At the HSE06-D3//r²SCAN+rVV10 level, octafluorocyclobutane adsorbed on amorphous Si3N4 with 4.3 NH2 and 4.3 NH per nm² (molecularly adsorbed at 0.86 per nm²) (remark: not checked against measurements; one small patch, and a learned potential made the glass; the surface is metastable, as it has a lower form) shows an Ead (negative values indicate attraction to the surface) of -0.37 eV.